Calculated properties

Compound	Space group	Case	Functional	Remark	Result
GeNiPtSi	No. 31	shear strain of +1.5% between the [100] and [010] directions	DFT-LDA	-	DOS at the Fermi level 0.312 states/eV per atom
Co2ZrPt2	I4/mmm	-	GGA-PBE	-	DOS at the Fermi level 0.778 states/eV per atom; near-EF spin polarization -42.40 %; largest on-site spin moment 1.651 Bohr magnetons
IrNiSi	P63/mmc	-	revPBE	-	DOS at the Fermi level 0.593 states/eV per atom
CP2Sc2Zn2	No. 187	(0001)-plane biaxial strain: -1.2%	GGA-PBE	-	DOS at the Fermi level 0.193 states/eV per atom; strain energy 3.652 meV atom⁻¹; mean in-plane stress σ∥ (positive = tensile) -2.858 GPa
titanium molybdenum sulfide TiMoS4	No. 187	at 6 GPa	optB88-vdW	-	DOS at the Fermi level 0.308 states/eV per atom
Ti2Fe4SnC	P4/mmm	-3.6% biaxial strain in the (100) plane	GGA-PBE	-	DOS at the Fermi level 0.118 states/eV per atom
copper zinc tin oxide CuZnSn2O6	No. 146	-	r2SCAN meta-GGA	-	DOS at the Fermi level 0.490 states/eV per atom; near-EF spin polarization -100 %; largest on-site spin moment 0.686 Bohr magnetons
Ge3Pt4Si	No. 146	-	GGA-PBE	-	DOS at the Fermi level 0.239 states/eV per atom
rubidium yttrium molybdenum oxide RbYMo2O6	No. 123	-	GGA-PBE	-	DOS at the Fermi level 0.378 states/eV per atom
Ti-Mo compound TiMo	No. 65	-	GGA-PBEsol	-	DOS at the Fermi level 1.162 states/eV per atom; average band velocity magnitude at EF 4.525 10⁵ m/s
CdGeIn2O4	No. 164	-	r2SCAN+rVV10	-	DOS at the Fermi level 0.210 states/eV per atom
Pd-Zn-Al compound Pd3Zn3Al2	No. 25	at 3 GPa	GGA-PBE	-	DOS at the Fermi level 0.291 states/eV per atom
SiTe2Ti	No. 25	at 3 GPa	r2SCAN meta-GGA	-	DOS at the Fermi level 0.460 states/eV per atom
yttrium aluminum silicide YAl2Si2	No. 164	-	GGA-PBE	-	DOS at the Fermi level 0.322 states/eV per atom
titanium digermanide	No. 191	-	GGA-PBE	doubtful	DOS at the Fermi level 0.581 states/eV per atom
praseodymium cadmium titanium oxide Pr2CdTiO6	No. 225	-	r2SCAN meta-GGA	-	DOS at the Fermi level 2.494 states/eV per atom; near-EF spin polarization 97.54 %; largest on-site spin moment 2.045 Bohr magnetons